Calculated properties

At the RPBE level, P-for-Ru substitution at the CSL interface of RuAl(110) and WC-type TaN(0001) (Ta-terminated) (1.51 nm² of interface per solute atom, surface cell ratio 6:10, relative rotation 24.7°, residual TaN strain 1.6% / -0.5%) (remark: not checked against measurements; an idealized interface, with no sites tried inside the TaN; a lower, rearranged form isn't counted) shows an energy change on moving the solute from a substitutional site in bulk RuAl to the most stable segregation site of -0.92 eV.
According to r2SCAN, Al substituting for Ru at the Σ3 (112)[1-10] symmetric tilt grain boundary in RuAl with the CsCl structure (areal concentration: one antisite defect in every 0.87 nm²) (remark: not checked against measurements; the host has moments that may be an artifact) has an energy change on moving the solute from a substitutional site in bulk RuAl to the most stable segregation site of -0.51 eV.
At the r2SCAN level, substitutional Si on the Ru site at the RuAl(110)/Ti(0001) coincidence interface (one solute atom per 1.26 nm², with Ti strained -2.2% and -4.2% to fit a 10:18 surface-cell match at 5.3° rotation) (remark: not checked against measurements; an idealized interface, with no sites tried inside the Ti) shows an energy change on moving the solute from a substitutional site in bulk RuAl to the most stable segregation site of 0.03 eV.
According to r2SCAN, substitutional W on Al sites at the RuAl(110)/3C-SiC(111) interface (Si-terminated SiC) (1.64 nm² of interface per solute atom, surface cell ratio 13:20, relative rotation 16.1°, residual SiC strain 0.8% / -1.3%) (remark: not checked against measurements; an idealized interface, with no sites tried inside the SiC; the host has moments that may be an artifact) has an energy change on moving the solute from a substitutional site in bulk RuAl to the most stable segregation site of 0.15 eV.